Compound  Case  Theory  Remark  Result
atomic H adsorbed on AlN(10-10), with one NH2 on each top Al and one H on each top N  coverage of 1.08 × 10¹⁴ cm⁻²  r2SCAN+rVV10  not checked against measurements; a self-trapped state could be lower  adsorption energy (negative if bound) -0.63 eV; adsorption energy (against half a free H2 molecule) 1.71 eV
Si(100)-(2×1) with two H per dimer, one on each dimer atom  MoOCl4 adsorbed, 1.18 nm² surface unit cell  r2SCAN+rVV10  an electron probably moves on adsorption  change in the cell's dipole moment on adsorption (positive if its positive end points outward) -0.70 e Å; zero-point correction to the adsorption energy 0.01 eV